| formula | space group | theory | remark | result |
|---|---|---|---|---|
| CuGaTeSe | R3m | r2SCAN + SOC | The undoped crystal's own electrons and holes change the coefficient by 10 μV/K or more up to 10²⁰ per cm³ at 300 K, up to 10²¹ at 600 K and up to 10²¹ at 900 K, and the second set's often at heavier doping and lower temperature too. Those values, of which some even have their sign reversed, hang on the overlap, and on giving electrons and holes the same relaxation time. r2SCAN can close a real gap. HSE06 gives these bands no gap | undoped electrical conductivity over relaxation time along the a axis at 300 K 54 ×10¹⁸ per Ω m s; undoped electrical conductivity over relaxation time along the a axis at 600 K 64 ×10¹⁸ per Ω m s; undoped electrical conductivity over relaxation time along the a axis at 900 K 76 ×10¹⁸ per Ω m s; c-axis electrical conductivity per relaxation time σ/τ of the undoped material at 300 K 28 ×10¹⁸ per Ω m s; c-axis electrical conductivity per relaxation time σ/τ of the undoped material at 600 K 33 ×10¹⁸ per Ω m s; c-axis electrical conductivity per relaxation time σ/τ of the undoped material at 900 K 38 ×10¹⁸ per Ω m s |
| marcasite-type ruthenium diantimonide | - | r2SCAN + SOC | The undoped crystal's own electrons and holes change the coefficient by 10 μV/K or more up to 10¹⁸ per cm³ at 300 K, up to 10²⁰ at 600 K and up to 10²⁰ at 900 K, and the second set's often at heavier doping and lower temperature too. Those values hang on the gap, and on giving electrons and holes the same relaxation time. HSE06 gives these bands a gap of 0.52 eV | c-axis electrical conductivity per relaxation time σ/τ of the undoped material at 300 K 0.072 ×10¹⁸ per Ω m s; c-axis electrical conductivity per relaxation time σ/τ of the undoped material at 600 K 1.2 ×10¹⁸ per Ω m s; c-axis electrical conductivity per relaxation time σ/τ of the undoped material at 900 K 4.7 ×10¹⁸ per Ω m s |